At the r2SCAN+rVV10 level, an unsupported 6-cation-layer ZrO2 (010) slab cleaved from the antipolar Pbca phase (indexed in a 10.1 × 5.3 × 5.1 Å basis, double-sided HF adsorption, 2 per side per 51 Å² cell) (remark: the same calculation in HSE06 missed its lab check; sensitive to the arrangement of H; the k-mesh can miss a band edge) shows an average bulk-referenced IP of the two surfaces of 7.80 eV. According to one-shot HSE06 on r2SCAN+rVV10 orbitals and geometries, an unsupported (111) nanosheet comprising 6 cationic layers of orthorhombic Pca21-Hf0.5Zr0.5O2 (polar axis c, Hf and Zr in alternate planes, with 1 × (OH⁻ added on the positive face and H⁺ added on the negative face), doped with 2 La for Hf and 1 O vacancy per 45 Å² cell, dopants in the outermost cation layer at the polarization's negative face) (remark: not checked against measurements; sensitive to the arrangement of H; the k-mesh can miss a band edge) has an ionization energy (IE) of the surface toward which the polarization points of 7.34 eV, an ionisation potential at the negatively polarised face of 6.10 eV, an electron affinity of the positive polar surface of 1.97 eV, an electron affinity E_vac − E_C on the side with negative bound polarization charge of 0.73 eV and a computed VBM–CBM gap (counting any surface states) of 5.38 eV. According to r2SCAN+rVV10, a (100) slab in vacuum with 2 cation layers cleaved from bulk α-PbO2-type SnO2 (space group Pbcn) (orientation given in the axes of a 4.7 × 5.7 × 5.2 Å cell, both faces clean) (remark: not checked against measurements; the k-mesh can miss a band edge) has an energy from the valence band maximum to the vacuum level (average of both surfaces) of 8.24 eV, an EA (average of both surfaces) of 6.35 eV and a computed VBM–CBM gap (counting any surface states) of 1.89 eV. At the one-shot HSE06 on r2SCAN+rVV10 orbitals and geometries level, an unsupported (100) nanosheet comprising 6 cationic layers of orthorhombic Pca21-Hf0.5Zr0.5O2 (P along c, Hf and Zr in alternate planes, 1×2 periodicity, bare slab, doping 1 Ba_Hf and 1 V_O per 51 Å², dopant sites in the second cation plane from the face with the lower vacuum level before doping) (remark: not checked against measurements; includes a lasting rearrangement of the host; the k-mesh can miss a band edge) shows an ionisation potential at the surface with the higher vacuum level before doping of 8.36 eV, an I_P at the lower-vacuum-level face (pre-doping) of 7.84 eV, a χ at the face whose vacuum level was higher before doping of 3.14 eV, an EA of the face with the lower vacuum level before doping of 2.63 eV and a computed VBM–CBM gap (counting any surface states) of 5.21 eV. According to r2SCAN+rVV10, an M-phase (P21/c) ZrO2 (001) film with 6 layers of metal ions and vacuum on both sides (2×1 cell, bare, 2 La on Zr sites and 1 O vacancy per 54 Å² cell, dopants in the outermost cation layer) (remark: not checked against measurements; includes a lasting rearrangement of the host; the k-mesh can miss a band edge) has an ionization energy of the surface near the dopants of 5.98 eV, an ionization energy at the surface far from the dopants of 8.09 eV, an electron affinity of the surface near the dopants of 1.70 eV, an E_vac − E_CBM at the far surface of 3.82 eV and a computed VBM–CBM gap (counting any surface states) of 4.27 eV. According to HSE06 on r2SCAN+rVV10 geometries, a freestanding HfO2 membrane with (112) faces and 8 cation layers, derived from the tetragonal P42/nmc polymorph (indexed using lattice constants 3.6 × 3.6 × 5.2 Å, O-to-N exchange, 1 × (3 O out, 2 N in) per face per lateral cell of 36 Å²) (remark: not checked against measurements; it may have no barrier to the lower form; only metastable; the k-mesh can miss a band edge) has an energy from the valence band maximum to the vacuum level (average of both surfaces) of 6.00 eV and an EA (average of both surfaces) of 1.38 eV. According to one-shot HSE06 on r2SCAN+rVV10 orbitals and geometries, a free-standing (211) film of 5 cation layers cut from antipolar orthorhombic (Pbca) Hf0.5Zr0.5O2 (indexed on a 10.0 × 5.2 × 5.1 Å cell, Hf and Zr in alternate planes, with 4 × (O replaced by 2 F) on each face per 90 Å² cell) (remark: this method missed its lab check; the k-mesh can miss a band edge) has an ionisation energy from the bulk band edge (face with the higher vacuum level) of 9.10 eV and an ionization energy from the bulk VBM at the surface with the lower vacuum level of 9.03 eV. At the r2SCAN+rVV10 level, an M-phase (P21/c) ZrO2 (-111) film with 6 layers of metal ions and vacuum on both sides (1 Zr of the outermost cation layer replaced by Mg, with 1 O vacancy, per 44 Å² cell, no adsorbates) (remark: not checked against measurements; the k-mesh can miss a band edge) shows an ionization energy of the surface near the dopants of 6.60 eV, an ionization energy at the surface far from the dopants of 6.85 eV, an electron affinity of the surface near the dopants of 2.70 eV, an E_vac − E_CBM at the far surface of 2.94 eV and a computed VBM–CBM gap (counting any surface states) of 3.91 eV. According to one-shot HSE06 on r2SCAN+rVV10 orbitals and geometries, an M-phase (P21/c) ZrO2 (001) film with 6 layers of metal ions and vacuum on both sides (p(2×1), clean surfaces, 1 substitutional Nb at Zr sites with 1 N at O sites per 54 Å² cell, dopants in the surface cation layer) (remark: not checked against measurements; the k-mesh can miss a band edge) has an ionization energy of the surface near the dopants of 8.14 eV, an ionization energy at the surface far from the dopants of 8.43 eV, an electron affinity of the surface near the dopants of 3.22 eV, an E_vac − E_CBM at the far surface of 3.50 eV and a computed VBM–CBM gap (counting any surface states) of 4.92 eV. According to r2SCAN+rVV10, an M-phase (P21/c) ZrO2 (001) film with 6 layers of metal ions and vacuum on both sides (2×1 cell, bare, 2 In_Zr + 1 V_O per 54 Å² cell, dopants in the second cation layer) (remark: not checked against measurements; the k-mesh can miss a band edge) has an ionization energy of the surface near the dopants of 6.99 eV, an ionization energy at the surface far from the dopants of 8.10 eV, an electron affinity of the surface near the dopants of 3.42 eV, an E_vac − E_CBM at the far surface of 4.54 eV and a computed VBM–CBM gap (counting any surface states) of 3.56 eV. At the r2SCAN+rVV10 level, an unsupported (100) nanosheet comprising 6 cationic layers of orthorhombic Pca21-ZrO2 (polar axis: c, supercell: 1×2 (51 Å²), surfaces: bare, defects per supercell: 2 Sm_Zr + 1 V_O, dopant position: outermost cation layer) (remark: not checked against measurements; the doped film is only metastable; the k-mesh can miss a band edge; 4f levels left out) shows an ionization energy of the surface near the dopants of 6.18 eV, an ionization energy at the surface far from the dopants of 7.58 eV, an electron affinity of the surface near the dopants of 2.16 eV, an E_vac − E_CBM at the far surface of 3.57 eV and a computed VBM–CBM gap (counting any surface states) of 4.01 eV. At the one-shot HSE06 on r2SCAN+rVV10 orbitals and geometries level, a free-standing (001) film of 6 cation layers cut from monoclinic (P21/c) ZrO2 (2×1 cell, bare, doped with 2 Al for Zr and 1 O vacancy per 54 Å² cell, dopants in the middle layers) (remark: not checked against measurements; the doped film is only metastable; the k-mesh can miss a band edge) shows an energy from the valence band maximum to the vacuum level (average of both surfaces) of 8.96 eV, an EA (average of both surfaces) of 3.43 eV and a computed VBM–CBM gap (counting any surface states) of 5.53 eV.